Calculated properties

With r²SCAN+rVV10 with HSE06 band edges, we obtain for ZnPtF6(12-32) (R-3) covered by Au(110) (Fm-3m) (remark: this method failed a lab check: a barrier's change between two metals on one substrate) an n-type Schottky barrier of 0.705 eV and a p-type Schottky barrier of 3.56 eV.

With r²SCAN+rVV10 with HSE06 band edges, we obtain for FeBO3(0001) (R-3c) covered by Ru(0001) (P63/mmc) (remark: this method failed a lab check: a barrier's change between two metals on one substrate) an n-type Schottky barrier of 1.00 eV and a p-type Schottky barrier of 2.73 eV.

Calculations on Y2SiO5(20-1) (C2/c) covered by NbB(001) (Cmcm) with r²SCAN+rVV10 with HSE06 band edges (remark: this method failed a lab check: a barrier's change between two metals on one substrate) yield an n-type Schottky barrier of 1.95 eV and a p-type Schottky barrier of 4.61 eV.

With r²SCAN+rVV10 with HSE06 band edges, we obtain for monolayer TiS3 on Ag(111) (remark: this method failed a lab check: a barrier's change between two contacts, against spectra) an n-type Schottky barrier of 0.175 eV and a p-type Schottky barrier of 0.940 eV.

With r²SCAN+rVV10 with HSE06 band edges, we obtain for Pnma Co2Si(001) on Pm-3m Ca3PN(100), fit 3 (remark: this method failed a lab check: a barrier's change between two metals on one substrate) an n-type Schottky barrier of 1.36 eV and a p-type Schottky barrier of 0.256 eV.

With r²SCAN with HSE06 band edges, we obtain for the NiGe–GaP(100) interface (remark: this method failed a lab check: a barrier's change between two contacts on one III–V crystal; this method failed a lab check: a barrier's change between two nitrides or other such compounds on Si or Ge) an n-type Schottky barrier of 1.30 eV and a p-type Schottky barrier of 0.932 eV.

With r²SCAN+rVV10 with HSE06 band edges, we obtain for Fm-3m PrH2(111) on P4mm PbTiO3(100) (remark: this method failed a lab check: a barrier's change between two metals on one substrate; 4f levels left out) an n-type Schottky barrier of 0.0961 eV and a p-type Schottky barrier of 2.76 eV.

With r²SCAN with HSE06 band edges, we obtain for the MoSi2–Ge(100) interface an n-type Schottky barrier of 0.685 eV and a p-type Schottky barrier of -0.0319 eV.

Calculations on Cu2ZnSnSe4(100) (I-4) covered by Y2BiO2(001) (I4/mmm) with r²SCAN+rVV10 with HSE06 band edges (remark: this method failed a lab check: a barrier's change between two metals on one substrate) yield an n-type Schottky barrier of 0.470 eV and a p-type Schottky barrier of 0.293 eV.

With r²SCAN+rVV10 with HSE06 band edges, we obtain for LuNbO4(110) (C2/c) covered by TiC(100) (Fm-3m) (remark: this method failed a lab check: a barrier's change between two metals on one substrate) an n-type Schottky barrier of 2.04 eV and a p-type Schottky barrier of 3.16 eV.

Calculations on KLaO2(0001) (R-3m) covered by AlB2(10-12) (P6/mmm), lattice match 2 with r²SCAN+rVV10 with HSE06 band edges (remark: this method failed a lab check: a barrier's change between two metals on one substrate) yield an n-type Schottky barrier of 4.43 eV and a p-type Schottky barrier of 0.700 eV.

With r²SCAN+rVV10 with HSE06 band edges, we obtain for CsAu(110) (Pm-3m) covered by C(0001) (P63/mmc) (remark: this method failed a lab check: a barrier's change between two metals on one substrate) an n-type Schottky barrier of 1.40 eV and a p-type Schottky barrier of -0.328 eV.

With r²SCAN+rVV10 with HSE06 band edges, we obtain for Pa-3 CuS2(100) on Pm-3m BaZrO3(100) (remark: this method failed a lab check: a barrier's change between two metals on one substrate) an n-type Schottky barrier of 3.56 eV and a p-type Schottky barrier of 1.12 eV.

With r²SCAN+rVV10 with HSE06 band edges, we obtain for Na2S(110) (Fm-3m) covered by Nb3Ge(110) (Pm-3n), lattice match 2 (remark: this method failed a lab check: a barrier's change between two metals on one substrate) an n-type Schottky barrier of 0.137 eV and a p-type Schottky barrier of 3.45 eV.

Calculations on Fm-3m Ca(100) on I-42d MgGeP2(110) with r²SCAN+rVV10 with HSE06 band edges (remark: this method failed a lab check: a barrier's change between two metals on one substrate) yield an n-type Schottky barrier of 0.324 eV and a p-type Schottky barrier of 1.76 eV.

Calculations on MgIn2S4(100) (Fd-3m) covered by Pt(100) (Fm-3m) with r²SCAN+rVV10 with HSE06 band edges (remark: this method failed a lab check: a barrier's change between two metals on one substrate) yield an n-type Schottky barrier of 0.295 eV and a p-type Schottky barrier of 2.43 eV.

With r²SCAN+rVV10 with HSE06 band edges, we obtain for Fm-3m TbTe(100) on R3m InGaZnO4(11-20) (remark: this method failed a lab check: a barrier's change between two metals on one substrate; 4f levels left out) an n-type Schottky barrier of -0.149 eV and a p-type Schottky barrier of 3.14 eV.

Calculations on AlTaO4(010) (Pbcn) covered by In(110) (I4/mmm) with r²SCAN+rVV10 with HSE06 band edges (remark: this method failed a lab check: a barrier's change between two metals on one substrate) yield an n-type Schottky barrier of 1.17 eV and a p-type Schottky barrier of 3.81 eV.

With r²SCAN with HSE06 band edges, we obtain for the Dy–CdS(000-1) interface (remark: this method failed a lab check: a barrier's change between two contacts on one III–V crystal; this method failed a lab check: a barrier's change between two nitrides or other such compounds on Si or Ge; 4f levels left out) an n-type Schottky barrier of 0.0340 eV and a p-type Schottky barrier of 2.13 eV.

Calculations on Cu(001) bonded to LiYF4(112) with r²SCAN+rVV10 with HSE06 band edges yield an n-type Schottky barrier of 3.94 eV.

With r²SCAN+rVV10 with HSE06 band edges, we obtain for CaSc2O4(100) (Pnma) covered by Al(100) (Fm-3m) (remark: this method failed a lab check: a barrier's change between two metals on one substrate) an n-type Schottky barrier of 1.78 eV and a p-type Schottky barrier of 3.42 eV.

With r²SCAN+rVV10 with HSE06 band edges, we obtain for P-6m2 MoC(10-11) on R-3m CaGa2As2(10-14) (remark: this method failed a lab check: a barrier's change between two metals on one substrate) an n-type Schottky barrier of 0.697 eV and a p-type Schottky barrier of -0.294 eV.

Calculations on 1L-InSe on a Ru(11-20) electrode with r²SCAN+rVV10 with HSE06 band edges (remark: the sheet didn't stay whole; this method failed a lab check: a barrier's change between two contacts, against spectra) yield an n-type Schottky barrier of 0.987 eV and a p-type Schottky barrier of 1.42 eV.

With r²SCAN+rVV10 with HSE06 band edges, we obtain for ZnTe(100) (F-43m) covered by TiN(100) (Fm-3m) (remark: this method failed a lab check: a barrier's change between two metals on one substrate) an n-type Schottky barrier of 0.994 eV and a p-type Schottky barrier of 1.04 eV.